Simulation summary

Formula  Symmetry  Case  Method  Result
trigonal strontium tin iodide Sr2SnI3  P-3m1  gap: HSE06, wavelength: 589, thickness: 500  an independent-particle absorption spectrum (r²SCAN+rVV10, shifted to HSE06's gap)  calculated absorption onset relative to the band gap 0.65 eV; refractive index at 589 nm 2.66; birefringence at a wavelength of 589 nm 0.343
orthorhombic magnesium hafnium selenide Mg2HfSe4  Cmmm  gap: HSE06, wavelength: 589, thickness: 500  an independent-particle absorption spectrum (r²SCAN+rVV10, shifted to HSE06's gap)  calculated absorption onset relative to the band gap 0.04 eV; refractive index at 589 nm 3.08; birefringence at a wavelength of 589 nm 0.726
ThNI  P4/nmm  gap: G0W0, wavelength: 589, thickness: 500  an independent-particle absorption spectrum (r²SCAN, shifted to G0W0's gap)  calculated absorption onset relative to the band gap 0.84 eV; refractive index at 589 nm 2.38; birefringence at a wavelength of 589 nm 0.105
triclinic MoBaO3F2  P-1  gap: HSE06, wavelength: 204, thickness: 500  an independent-particle absorption spectrum (r²SCAN, shifted to HSE06's gap)  calculated absorption onset relative to the band gap 0.10 eV; refractive index at 204 nm 2.55; birefringence at a wavelength of 204 nm 1.019